r2SCAN run on Nb2Ir2InSb (I-42d), 193Ir Mössbauer spectrum finished: Ir isomer shift relative to Ir metal = 1.03 mm/s
r2SCAN run on cubic ScTaRuIr intermetallic (F-43m), Ir-193 Mossbauer data finished: Ir isomer shift relative to Ir metal = 1.48 mm/s, Mössbauer quadrupole splitting of iridium = 0.00 mm/s
r2SCAN run on ScIr3B3 (P63/m), 193Ir Mössbauer spectrum finished: Ir isomer shift relative to Ir metal = 0.58 mm/s
r2SCAN run on V2CoIr (P4/mmm), 193Ir Mössbauer spectrum finished: Ir isomer shift relative to Ir metal = 2.03 mm/s
r2SCAN run on LaIrPt (P-6m2), 193Ir Mössbauer spectrum finished: Ir isomer shift relative to Ir metal = 1.74 mm/s
r2SCAN run on tetragonal ScCo2IrB (scandium cobalt iridium boride) (P4/mmm), Ir-193 Mossbauer data finished: Ir isomer shift relative to Ir metal = 0.80 mm/s
r2SCAN run on rhombohedral IrSi64 (iridium silicide) (R-3m), Ir-193 Mossbauer data finished: Ir isomer shift relative to Ir metal = 0.01 mm/s
r2SCAN run on orthorhombic ScIrZn intermetallic (Cmcm), Ir-193 Mossbauer data finished: Ir isomer shift relative to Ir metal = 1.17 mm/s
r2SCAN run on SrNiIrSi2 (I-4m2), 193Ir Mössbauer spectrum finished: Ir isomer shift relative to Ir metal = 0.59 mm/s
r2SCAN run on hexagonal Mg4RhIrGe2 (magnesium rhodium iridium germanide) (P-6m2), Ir-193 Mossbauer data finished: Ir isomer shift relative to Ir metal = 0.35 mm/s
r2SCAN run on hexagonal Ho5Ir3 intermetallic (P63/mcm), Ir-193 Mossbauer data finished: Ir isomer shift relative to Ir metal = 2.38 mm/s
r2SCAN run on orthorhombic ZrIrSi2 (zirconium iridium silicide) (Cmcm), Ir-193 Mossbauer data finished: Ir isomer shift relative to Ir metal = 1.02 mm/s
r2SCAN run on CrRh4Ir (Cmmm), 193Ir Mössbauer spectrum finished: Ir isomer shift relative to Ir metal = 1.08 mm/s
r2SCAN run on IrZn3 (Pmmn), 193Ir Mössbauer spectrum finished: Ir isomer shift relative to Ir metal = -0.36 mm/s
r2SCAN run on SnIrS (P21/c), 193Ir Mössbauer spectrum finished: Ir isomer shift relative to Ir metal = -1.05 mm/s
r2SCAN run on monoclinic RbFeIrO6 (rubidium iron iridium oxide) (C2), Ir-193 Mossbauer data finished: Ir isomer shift relative to Ir metal = 1.60 mm/s